crystal & space group & case & method & remark & highest Γ-point phonon frequency [cm-1] \\
\hline
BaSrCu2Ga2 & P-3m1 & - & GGA-PBEsol & without LO-TO splitting & 185 \\
Cs4BaSr3Bi4 & I-42m & (001) biaxial strain, ε = +0.8% & PET-OMat-S (machine-learned potential) & without LO-TO splitting & 124 \\
CsRb5C2O6F2 & Pm & - & SevenNet-l3i5 (machine-learned potential) & without LO-TO splitting & 1344 \\
YLaAl4 & F-43m & - & HSE & without LO-TO splitting & 354 \\
Ga2Al3As5 & I-4m2 & - & GFN1-xTB (tight binding) & without LO-TO splitting & 360 \\
CuAgAl2C2O2Cl8 & P1 & - & rVV10 & without LO-TO splitting & 2110 \\
Bi3InS6 & R3m & (0001) biaxial strain, ε = +4.5% & rVV10 & without LO-TO splitting & 231 \\
CdZn3O4 & P-4m2 & uniaxial strain ∥ [001]: +0.5% & GGA-PBEsol & without LO-TO splitting & 523 \\
LaAl2Sb & P4/mmm & - & MACE-MPA-0 (machine-learned potential) & without LO-TO splitting & 187 \\
ZrTi3B4 & Pmm2 & - & PET-OMat-S (machine-learned potential) & without LO-TO splitting & 785 \\
InGa4BSb6 & P3m1 & - & GGA-PBEsol & without LO-TO splitting & 540 \\
Rh4Pt & I4/m & - & GGA-PBEsol & without LO-TO splitting & 216 \\